DFT results

With PBEsol, we obtain for the band of the Si-O stretch of O bonded to Hf and Si (mixed with the Hf-O stretch of O bonded to Hf and Si; one mode per cell) at the reacting site before the step O-HfBr3* + H → O-HfBr2* + HBr (earlier: HfBr4 binds at O-H and loses Br as HBr) on SiO$_{2}$(101) (α-cristobalite, 4.9 single silanols/nm²) (1.6 nm² cell) (remark: not checked against measurements) an IR intensity per cell with the field normal to the surface of 370 km/mol.
Calculations on the band of the wag of H bonded to two Si (one mode per cell) at the reacting site after the step Si2H5* → SiH* + SiH4(g) (at two bonded surface atoms (Si-Si2H5 and Si-H)) on (110)-oriented silicon with hydrogen surface termination outside the reaction site (1.3 nm² cell) with r2SCAN+rVV10 (remark: not checked against measurements; the product may have lower forms) yield an IR intensity per cell with the field normal to the surface of 0.1 km/mol.
Calculations on the band of the twist of NH2 bonded to two Si (mixed with the Mo-N stretch of N bonded to Mo and Si; one mode per cell) at the reacting site before the step N-MoF5* + N2H4 → N-MoF4(NHNH2)* + HF (earlier: MoF6 binds at N-H and loses F as HF; one surface proton had also moved) on β-phase Si$_{3}$N$_{4}$ (0001) surface with areal densities of 6.0 NH$_{2}$/nm² and 6.0 NH/nm² (1.5 nm² cell) with r2SCAN+rVV10 (remark: not checked against measurements) yield an IR intensity per cell with the field normal to the surface of 38 km/mol.
With PBEsol, we obtain for the band of the O-H stretch of OH bonded to Ga (one mode per cell) at the reacting site after the step O-HfCl3* + H2O → O-HfCl2(OH)* + HCl (earlier: HfCl4 binds at O-H and loses Cl as HCl) on amorphous InGaZnO$_{4}$ surface carrying 6.9 × 10¹⁴ OH/cm² (1.2 nm² cell) (remark: not checked against measurements; one small patch, and a learned potential made the glass; other bonds also changed, which the equation doesn't show; the product may have lower forms; rough, from few k-points) an infrared band strength per cell, summed over the two in-plane axes of 31 km/mol.